DFT results

crystal & symmetry & method & result \\
\hline
Np2O2Se & P-3m1 & DFT-r2SCAN & hole mass (in the ab plane) 5.2 m_e; hole mass (along c) 9.7 m_e \\
NaH2Cl3 & P2_1/m & r2SCAN+rVV10 & hole mass (along b) 1.2 m_e; hole mass (along a) 5.6 m_e \\
LiTl2PS4 & Fddd & r2SCAN+rVV10 & hole mass (along b) 0.94 m_e; hole mass (along a) 1.5 m_e; hole mass (along c) 5.0 m_e \\
Bi(HSeO3)(SeO3) & Cmc2_1 & r2SCAN+rVV10 & hole mass (along a) 1.9 m_e; hole mass (along b) 1.9 m_e; hole mass (along c) 4.3 m_e \\
WMo2Se6 & P3m1 & r2SCAN+rVV10 & hole mass (in the ab plane) 0.93 m_e; hole mass (along c) 2.3 m_e \\
cesium tetraperoxotantalate(V) & I-42m & DFT-r2SCAN & hole mass (in the ab plane) 6.4 m_e \\
YCu3S3 & P-31m & DFT-r2SCAN & hole mass (in the ab plane) 0.52 m_e; hole mass (along c) 1.4 m_e \\
CsRbSnTeS2 & C2/m & r2SCAN+rVV10 & hole mass (along b) 0.89 m_e; hole mass (at 8° from c) 1.8 m_e; hole mass (at 8° from the normal to the bc plane) 3.0 m_e \\
YPSe3S & P-1 & r2SCAN+rVV10 & hole mass (along b) 0.72 m_e; hole mass (at 5° from the normal to the ab plane) 1.5 m_e; hole mass (at 3° from the normal to the bc plane) 5.4 m_e \\
RbNaNpCl6 & P-31c & r2SCAN+rVV10 & hole mass (along c) 44 m_e \\
Cs2CaV2O7 & P21/c & DFT-r2SCAN & hole mass (along b) 5.3 m_e; hole mass (along a) 5.7 m_e \\
RbAg(SO4)2 & C2/m & DFT-r2SCAN & hole mass (along b) 1.4 m_e; hole mass (normal to the bc plane) 24 m_e \\
CdPuO4 & Cmmm & DFT-r2SCAN & hole mass (along c) 0.78 m_e; hole mass (along b) 30 m_e; hole mass (along a) 31 m_e \\
Rb2PbSn2S4 & C2/m & r2SCAN+rVV10 & hole mass (along b) 0.22 m_e; hole mass (along a) 1.9 m_e; hole mass (normal to the ab plane) 10 m_e \\
monoclinic thallium thiogallate & - & r2SCAN+rVV10 & hole mass (normal to the ab plane) 0.20 m_e; hole mass (along a) 0.76 m_e; hole mass (along b) 0.76 m_e \\
NH4CsCl2 & I4_1/amd & DFT-r2SCAN & hole mass (in the ab plane) 1.4 m_e; hole mass (along c) 34 m_e \\
CaAsO2Cl & P2_1/m & DFT-r2SCAN & hole mass (at 2° from [101]) 1.2 m_e; hole mass (along b) 1.5 m_e; hole mass (at 7° from [10−1]) 4.8 m_e \\
ordered NbIrGe0.5Si0.5 & Pm & DFT-r2SCAN & hole mass (at 4° from [101]) 0.73 m_e; hole mass (along b) 0.74 m_e; hole mass (at 4° from [10−1]) 0.75 m_e \\
RbInNpCl6 & P4_2nm & r2SCAN+rVV10 & hole mass (in the ab plane) 5.7 m_e; hole mass (along c) 1.8 m_e \\
RbK2YV2O8 & P-3m1 & DFT-r2SCAN & hole mass (in the ab plane) 3.5 m_e; hole mass (along c) 3.6 m_e \\
Li2MgUS4 & P2/m & DFT-r2SCAN & hole mass (along b) 0.61 m_e; hole mass (along [101]) 13 m_e \\
CsLi2Br3 & Pbcn & r2SCAN+rVV10 & hole mass (along b) 0.74 m_e; hole mass (along c) 5.0 m_e \\
KCeGeS4 & P21 & r2SCAN+rVV10 & hole mass (along b) 32 m_e \\
CsSr2Nb3O10 & P4/mmm & DFT-r2SCAN & hole mass (in the ab plane) 2.3 m_e \\